{"compound": "orthorhombic GeO4Sn", "space_group": "Pmn21", "system": "-3% biaxial strain in the (010) plane", "method": "SevenNet-0+D3(BJ) (machine-learned potential)", "volume [Å³/atom]": 11}
{"compound": "hexagonal titania", "space_group": "P6222", "method": "DFT (PBEsol)", "electron effective mass [m_e]": 1.13, "experiment": "TiO2 (anatase, I41/amd): electron mass 1 m_e (smallest effective mass, slightly oxygen-deficient)"}
{"compound": "trigonal InN3Sc2", "space_group": "P-3m1", "system": "on the lattice of YSc2N3", "method": "hybrid DFT (HSE06)", "calculated band gap [eV]": 2.1}
{"compound": "K2Pb2Se5", "space_group": "C2/c", "method": "PET-OMat-S (machine-learned potential)", "lowest optical phonon at the zone centre (negative if imaginary) [cm⁻¹]": 18.63}
{"compound": "Mn2AgO4", "space_group": "Fd-3m", "method": "PBE+U", "largest spin moment on one atom [μB]": 3.910}
{"compound": "orthorhombic CO8Si2Sn", "space_group": "Cmmm", "method": "HSEsol", "calculated smallest direct gap [eV]": 3.609}
{"compound": "rhombohedral AlLa2O6Sc", "space_group": "R-3", "method": "SevenNet-l3i5 (machine-learned potential)", "remark": "without LO-TO splitting", "highest zone-center phonon [cm-1]": 696}
{"compound": "trigonal As5Ga5InSb", "space_group": "P3m1", "system": "+1.2% biaxial strain in the (0001) plane", "method": "DFT (r2SCAN)", "calculated band gap [eV]": 0.0}
{"compound": "tetragonal HfO6Sr2Ti", "space_group": "P4/mbm", "method": "DFT (PBE)", "volume [Å³/atom]": 13}
{"compound": "orthorhombic Ge2N2O", "space_group": "Imm2", "system": "+3% uniaxial strain along [010]", "method": "GLLB-SC", "calculated band gap [eV]": 3.9}
{"compound": "B8 ferrous oxide", "system": "+4.5% uniaxial strain along [11-20]", "method": "hybrid DFT (HSE06)", "magnetic moment [μB/atom]": 0.0}
{"compound": "rhombohedral AlIn3O6", "space_group": "R3", "method": "DFT (PBEsol)", "remark": "doubtful", "hole mass (harmonic mean over directions) [m_e]": 2.604}